The Fe<sub>Pd</sub> defect in Pd<sub>3</sub>Se<sub>8</sub> (palladium selenide) (space group #148) (1/9 substitution) was studied in vdW-DF2 (remark: doubtful: it includes the strain energy of another functional's geometry), where its substitution energy E<sub>sub</sub> equals 0.0 eV.
Within r²SCAN, the v<sub>Si</sub><sup>×</sup> defect (site 3 of 9) in SnGe<sub>4</sub>Si<sub>9</sub> (space group #160) (42-atom simulation cell) (remark: doubtful: a label or description may not fit the structure that was computed) is found to have a mean radial displacement of the defect's first coordination shell (positive outward) of -0.546 Å.
Within r²SCAN, In4N2AsSb (space group Pmm2) is found to have a density of states within about 0.4 eV of the Fermi energy of 0.188 states/eV per atom.
Within PBEsol, the (0 0 1) surface of Au-Zn compound AuZn (space group #198) (thickness t = 5.0 Å) is found to have a work function of 4.8 eV.
Within TASK, NaAlPb<sub>2</sub>O<sub>6</sub> (sodium aluminum lead oxide) (space group #146) is found to have a CBM effective mass of 0.34 mₑ.
the Hf-In-Bi compound HfIn<sub>7</sub>Bi<sub>8</sub> (space group #5) (near configuration) was studied in r²SCAN, where its density of states within about 0.4 eV of the Fermi energy equals 0.461 states/eV per atom.
The Nb<sub>Sb</sub> defect (site 2 of 4) in Sb<sub>8</sub>Te<sub>3</sub> (space group #166) (4.17% Nb-doped) was studied in mBEEF, where its density of states within about 0.4 eV of the Fermi energy equals 0.327 states/eV per atom.
The (101) surface of Ti4VGa3 (space group I4/mcm) (11.0 Å film) was studied in PBEsol, where its work function equals 3.9 eV.
Within PBEsol, Hf substituting for Lu in LuPdSn (space group P31m) (1 in 9) is found to have a density of states within about 0.4 eV of the Fermi energy of 0.351 states/eV per atom.
Within PBEsol, the Ti-In-Ga compound Ti<sub>4</sub>InGa (space group #12) is found to have a lowest zone-center optical phonon frequency (negative if imaginary) of 98.90 cm^-1.
Within r²SCAN, Zn substituting for Au (9-fold site) in BaAu3Si (space group I4mm) (1 in 15) is found to have a lattice parameter a of 4.708 Å, a c-axis lattice parameter of 10.18 Å, an avg. dopant–NN distance of 2.501 Å and a relative change in volume per atom of -0.267 %.
Within LDA, the (1 0 0) surface of Sc<sub>2</sub>AlSi<sub>2</sub> (scandium aluminum silicide) (space group #127) (thickness t = 13.1 Å) (remark: doubtful: it includes the strain energy of another functional's geometry) is found to have an E<sub>surf</sub> of 1.7 J/m^2.